{"compound": "HgZnTe2", "space_group": "R3m", "method": "r²SCAN", "calculated band gap [eV]": 0.25}
{"compound": "Sr6CGeO2", "space_group": "Imm2", "method": "HSE06@PBE", "calculated band gap [eV]": 1.21}
{"compound": "AgTlI2", "space_group": "P4/mmm", "system": "on the lattice of KTlI2", "method": "HSE06@PBE", "calculated band gap [eV]": 1.75}
{"compound": "Al2S2Te", "space_group": "I41md", "method": "HSE06@PBE", "calculated band gap [eV]": 3.53}
{"compound": "CsPb2I5", "space_group": "I4/mcm", "method": "PBE", "calculated band gap [eV]": 1.97}
{"compound": "HfZrO4", "space_group": "P-4m2", "method": "r²SCAN", "calculated band gap [eV]": 4.72}
{"compound": "GaInO3", "space_group": "R-3", "method": "LDA", "calculated band gap [eV]": 1.71, "expt.": "GaInO3 (β-Ga2O3 type, C2/m): band gap 3.3 eV (approximate)"}
{"compound": "Ta3NbO10", "space_group": "Pmm2", "method": "HSE06@PBE", "calculated band gap [eV]": 3.68}
{"compound": "Hg2SSe", "space_group": "Cm", "system": "-1.2% biaxial strain in the (001) plane", "method": "LDA", "calculated band gap [eV]": 0.00}
{"compound": "Ru2CoNi2Si10", "space_group": "R3m", "method": "SCAN", "calculated band gap [eV]": 0.00}
{"compound": "Li4GeO4", "space_group": "P-1", "method": "PBE0@PBE", "calculated band gap [eV]": 6.56}
{"compound": "BaFeSn2O6", "space_group": "P4/mmm", "method": "PBEsol", "calculated band gap [eV]": 0.00}